Simulation summary

Q: What does HSE06 on r2SCAN geometries give for an O atom (bonded to 3 Ga; 3.17 Å from the defect) at an O vacancy (charge +2; the missing O was bonded to 2 In and 1 Ga; nearest metals Ga at 1.9 Å, In at 2.4 Å, In at 2.6 Å, Ga at 3.5 Å and Ga at 3.5 Å) in amorphous InGaZnO4 cooled from the melt at 270 K/ps (remark: such values missed their lab check; a learned potential made the glass)?
A: The NQCC C_Q for ¹⁷O is 7.13 MHz.